Computed values

formula	symmetry	case	functional	near-Fermi-level density of states (DOS, window half-width ≈ 0.4 eV) [states/eV per atom]
niobium tin sulfide NbSn3S8	C2/m	-	HSE06+D3(BJ)	0.136
Zr3PdCu2Al3 intermetallic	P31m	-	r²SCAN	0.504
scandium selenide Sc3Se	Pnma	neutral Sc_i, 32-atom cell	SCAN+rVV10	0.911
titanium niobium molybdenum carbide Ti6NbMoC4	R3m	neutral H_i, 24-atom cell	WC	0.741
yttrium zinc nickel germanide YZnNiGe2	I-4m2	Hf_Y, 1 in 5	r2SCAN+SOC	0.229
Pt2CuGa intermetallic	P4/mmm	Au_Pt, 25% Au	GGA-PBEsol	0.257
Zr3GeN	Cmcm	Sc_Zr (14-fold site), 1 in 18	GGA-PBEsol	0.491
MgTiGa2 intermetallic	P4/mmm	-	r²SCAN	0.387